Crystal, Space group, experimental value, Theory, Result
delafossite RhAgO2, -, -, r2SCAN, shear modulus 39 GPa; Young's modulus 110 GPa
orthorhombic BiCaRb, "Pnma, No. 62", -, r²SCAN+rVV10, energy of formation -0.9 eV/atom
hexagonal PbPtGd, "P-62m, No. 189", -, r2SCAN, bulk modulus 104 GPa
orthorhombic PtFeGe2, "Pmn21, No. 31", -, r2SCAN, volume 15 Å³/atom
Na2Ca8O9, R-3m, -, r2SCAN, density 3.25 g/cm³; energy above competing phases 27 meV/atom; cohesive energy 5.23 eV/atom
BaLa2W2O3N4, I4/mmm, -, r²SCAN+rVV10, net moment 0.0 μB/atom
hexagonal CsH, "P6/mmm, No. 191", CsH (Fm-3m): band gap 4.4 eV (at zero pressure), r²SCAN+rVV10, calculated band gap 1.1 eV
monoclinic FeMnBaKS4, "C2, No. 5", -, r2SCAN, volume 25 Å³/atom